We ran HSE06 on Al4PBiSb2 (I-42m) and found that its calculated band gap is 1.23 eV.
When HfZrCu2Ga2 (P-6m2) (uniaxial strain ε = +0.5% along [0001]) is calculated with r²SCAN, the calculated band gap is 0.00 eV.
When RuPN (Pmn21) (ordered Pm structure) is calculated with r²SCAN, the calculated band gap is 0.00 eV.
We ran HSE06 on HfOSe (P4/nmm) (-2.25% isotropic strain within the (110) plane) and found that its calculated band gap is 1.44 eV.
We ran GLLB-SC on thortveitite (scandium disilicate) (C2/m) (at 10 GPa) and found that its calculated band gap is 8.19 eV.
When PdNi3Au3In3 (P3m1) (-2.4% isotropic strain within the (0001) plane) is calculated with SOGGA11, the calculated band gap is 0.00 eV.
We ran HSE06 on Ga5Al3Sb5As3 (Pm) and found that its calculated band gap is 0.37 eV.
When TaCo4Si5 (P4/mmm) is calculated with HSE06, the calculated band gap is 0.00 eV.
We ran HSE06 on Fe3As2O8 (P-1) and found that its calculated band gap is 2.36 eV.
When beta-Y2NCl3 (C2/m) (-1.2% uniaxial strain along [010]) is calculated with PBEsol, the calculated band gap is 1.96 eV.
When CaHfN2O8 (P-3) (with the lattice vectors of SrHfN2O8) is calculated with DD-r2SCANH, the calculated band gap is 7.08 eV.
When Sn3As2Se6 (P-31m) (with the lattice vectors of Sn3Sb2Se6) is calculated with SOGGA, the calculated band gap is 0.00 eV.
When Zn2GaAl (C2/m) is calculated with PBEsol, the calculated band gap is 0.00 eV.
When Cu2HfP2 (P-3m1) (-1.5% isotropic strain within the (0001) plane) is calculated with TM, the calculated band gap is 0.00 eV.
When Y2CuAgSe4 (C2/m) (ordered C2/m structure with 100% unlike-atom pairs) is calculated with B3PW91, the calculated band gap is 2.50 eV.
When PtTl2F6 (P-3m1) (uniaxial strain ε = +3% along [1-100]) is calculated with BLYP, the calculated band gap is 2.27 eV.
We ran HSE06+D3 on C20Cl14N4 (P-1) (at 3 GPa) and found that its calculated band gap is 2.03 eV.
We ran PBEsol on FeCoAs (P-62m) and found that its calculated band gap is 0.00 eV.
We ran mTASK on C4Br4S3 (P-1) (+1.5% isotropic strain within the (010) plane) and found that its calculated band gap is 2.62 eV.
Experiment gives W2B (I4/mcm) a band gap of 0 eV (a metal, no gap). We ran HSE06 on ditungsten boride (W2B) (I4/mcm) and found that its calculated band gap is 0.00 eV.
When AgCuO2 (P21/c) ([100], [010] shear strain component = +3.6%) is calculated with vdW-DF-cx, the calculated band gap is 0.00 eV.
When Ti5CuNi2 (P42/mmc) is calculated with r2SCAN+rVV10, the calculated band gap is 0.00 eV.
When KCO2H (Cmcm) is calculated with HSE06, the calculated band gap is 6.20 eV.
We ran HSE06@PBE on Zn2SSe (Cm) and found that its calculated band gap is 2.72 eV.